DFT results

thermal ALD of Rh on Rh(111) from Rh(MeCp)(chd), then CH3CH2OH, doses: 10 Pa for 2 s then 100 Pa for 10 s, with 5 s purges, chd: 1,3-cyclohexadiene | a mean-field microkinetic model on r2SCAN+rVV10//rev-vdW-DF2 (worse than guessing on published processes) (remark: this model missed its lab check; the model has no sink for the precursor's carbon, so any that stays limits growth; the slab's lower magnetic state isn't used; no growth of Rh, with solid C favoured; that may be false, as this functional puts deposition too far uphill) | net areal density of Rh atoms added per cycle at 100 °C 0.00 atoms/nm² | net areal density of Rh atoms added per cycle at 200 °C 0.00 atoms/nm² | net areal density of Rh atoms added per cycle at 300 °C 0.00 atoms/nm² | net areal density of Rh atoms added per cycle at 400 °C 0.00 atoms/nm²